Calculated properties

Within SevenNet-0 (machine-learned potential), the (001) surface of SrN [C2/m] (6.6 Å film) is found to have a surface energy of 0.32 J/m². Within DFT-PBEsol, the (010) face of In₂CrTeO₈ [Cmmm, #65] (t_film = 3.4 Å) is found to have a computed band gap of 0.00 eV. The (110) face of MnCo₅Ga₄ intermetallic [P4/mmm, #123] (t_film = 4.0 Å) was studied in DFT-HSE06, where its magnetic moment equals 1.25 μB per atom. The neutral V_Au defect (site 1 of 7) in Au₁₄CuGe (gold copper germanide) [Amm2, #38] (32-atom supercell) was studied in OFR2, where its density of states within about 0.4 eV of the Fermi level equals 0.337 states/eV per atom. Within MACE-MPA-0 (machine-learned potential), Pb substituting for Ge (site 3 of 3) in Rh4Ge3Si [Pm] (1 in 12) is found to have a substitution energy of 1.44 eV. Within DFT-HSE06, the (001) surface of NbGe [P213] (12.7 Å film) is found to have a computed band gap of 0.00 eV. CuSbSeTe [C2/m] was studied in PBEsol+D3(BJ), where its computed band gap equals 0.23 eV. Within HSE03, the (110) surface of AgInBi [F-43m] (12.0 Å film) (remark: doubtful: it includes the strain energy of another functional's geometry) is found to have a surface energy of 0.40 J/m². Within DFT-HSE06, lanthanum yttriate [R3̄, #148] is found to have a computed smallest direct gap of 5.979 eV. CoPdPt2Cu10 [Pm] was studied in DFT-PBEsol, where its density of states within about 0.4 eV of the Fermi level equals 0.501 states/eV per atom, its spin polarisation near the Fermi level equals -29.61 %, its largest spin moment on one atom equals 1.615 μB and its energy of mixing from CoPtCu5 and PdPtCu5 in the R3m structure equals 4.379 meV/atom. NaAgGaBO4 [I-4] was studied in DFT-r2SCAN, where its volume equals 10.9 Å³ per atom. Within DFT-HSE06, a (112̄0)-cut slab of potassium hexafluoroiridate(V) (ca. 8 Å thick, in the ordered crystal's own setting) is found to have a magnetic moment of 0.25 μB per atom. The Al_Mo defect in alpha-molybdenum diboride [P6/mmm, #191] (1 in every 8 substituted) was studied in DFT-HSE06 (remark: doubtful: it includes the strain energy of another functional's geometry), where its substitution energy equals 0.34 eV. The (112̄0) face of NiAgCu₂ intermetallic [R3m, #160] (t_film = 3.9 Å) was studied in DFT-r2SCAN, where its density of states within about 0.2 eV of the Fermi level equals 0.482 states/eV per atom, its spin polarisation near the Fermi level equals -40.64 % and its largest spin moment on one atom equals 0.768 μB. Within DFT-r2SCAN, HfTiNi₂Si₂ (hafnium titanium nickel silicide) [Pmn2₁, #31] is found to have a density of states within about 0.4 eV of the Fermi level of 0.426 states/eV per atom. Within DFT-HSE06, the (100) surface of Ti5In2Sn [I4/mmm] (6.2 Å film) is found to have a work function of 4.24 eV.